When zinc diphosphide in Pna2_1 is calculated with HSE06, the effective mass of electrons is 0.47 m0.
We ran HSE06 on wurtzite magnesium selenide and found that its effective mass of electrons is 0.21 m0.
We ran WC on Mg2Pb2SeTe3 in P-4m2 and found that its effective mass of electrons is 0.73 m0.
When Ga2O6SnZn in R3 (uniaxial strain ∥ [11-20]: +1%) is calculated with HSE06, the effective mass of electrons is 0.24 m0.
When HgPb2SeTe3Zn in Pmm2 is calculated with TASK, the effective mass of electrons is 0.40 m0.
When ClCsO2 in Cmcm (biaxially strained by -1.5% in the (100) plane) is calculated with GGA-PBEsol, the effective mass of electrons is 0.79 m0.
We ran r2SCAN+D3(BJ) on carbon tetrabromide in Fdd2 and found that its effective mass of electrons is 1.42 m0.
When C10H5Cl2NO2 in P-1 is calculated with r2SCAN-L (remark: doubtful), the effective mass of electrons is 7.82 m0.